First-principles data

C6H6Au2N4Sn [C2/c, monoclinic] by r²SCAN+rVV10 -> enthalpy of formation 0.15 eV/atom
KCmTe4 [P4/nbm, tetragonal] by r²SCAN+rVV10 -> enthalpy of formation -1.06 eV/atom
CsLiUCl5 [C2/c] by r²SCAN+U -> enthalpy of formation -2.21 eV/atom
Cu3Zn(OH)6Cl2 [R-3m] by r²SCAN+U -> enthalpy of formation -1.08 eV/atom
CrMn2CoN [P4/mmm] by r2SCAN -> enthalpy of formation -0.26 eV/atom
Li2AgZnF6 [P1, triclinic] by r2SCAN -> enthalpy of formation -2.40 eV/atom
La2Cr2C2N [C2/m, monoclinic] by r2SCAN -> enthalpy of formation -0.49 eV/atom
Mg5AgGa2 [Pbam, orthorhombic] by r2SCAN -> enthalpy of formation -0.13 eV/atom
CdFeF5 [C2/c, monoclinic] by r²SCAN+U -> enthalpy of formation -2.55 eV/atom
BaP3 [C2/m, monoclinic] by r2SCAN -> enthalpy of formation -0.83 eV/atom
DyHoGeCl2 [P3m1, trigonal] by r²SCAN+rVV10 -> enthalpy of formation -1.95 eV/atom
Li3Ce2MnSe6 [C2/m, monoclinic] by r2SCAN -> enthalpy of formation -1.61 eV/atom
NH4CdPO4·H2O [Pnma, orthorhombic] by r²SCAN+rVV10 -> enthalpy of formation -1.34 eV/atom
TaFe [R-3m, rhombohedral] by r2SCAN -> enthalpy of formation -0.09 eV/atom
Sr3FeSb2O9 [C2/m, monoclinic] by r²SCAN+U -> enthalpy of formation -2.39 eV/atom
Tl3PbI5 [P212121, orthorhombic] by r²SCAN+rVV10 -> enthalpy of formation -0.73 eV/atom
YSc5Rh4 [P4/mmm, tetragonal] by r2SCAN -> enthalpy of formation -0.82 eV/atom
Rb3AgF7 [P4/mbm, tetragonal] by r2SCAN -> enthalpy of formation -2.16 eV/atom
cesium calcium phosphate [P21/m, monoclinic] by r2SCAN -> enthalpy of formation -2.85 eV/atom
Ba2CeCdSe5 [Cmc21, orthorhombic] by r²SCAN+rVV10 -> enthalpy of formation -1.88 eV/atom
Zr3Ti2Sn3 [P63/mcm, hexagonal] by r2SCAN -> enthalpy of formation -0.59 eV/atom
C19H14Cl2O3 [P21, monoclinic] by r²SCAN+rVV10 -> enthalpy of formation -0.16 eV/atom
HfSbH [P-6m2, hexagonal] by r2SCAN -> enthalpy of formation -0.60 eV/atom
YMg4Cu2 [P42/mnm] by r2SCAN -> enthalpy of formation -0.10 eV/atom
Sc6Rh5Ge [Immm, orthorhombic] by r2SCAN -> enthalpy of formation -0.98 eV/atom
Y6MgRu2 [Immm] by r2SCAN -> enthalpy of formation -0.25 eV/atom
Sc8RhZn2 [C2/m] by r2SCAN -> enthalpy of formation -0.33 eV/atom
Ra2MgTeO6 [Fm-3m, cubic] by r2SCAN -> enthalpy of formation -2.41 eV/atom
Cs2U2W2O13 [P-1] by r2SCAN -> enthalpy of formation -2.79 eV/atom
Hf4Bi3S [Pmmn] by r²SCAN+rVV10 -> enthalpy of formation -0.57 eV/atom
CuMg2WO6 [P1, triclinic] by r2SCAN -> enthalpy of formation -2.25 eV/atom
BaPbCdBr6 [P-31c, trigonal] by r²SCAN+rVV10 -> enthalpy of formation -1.48 eV/atom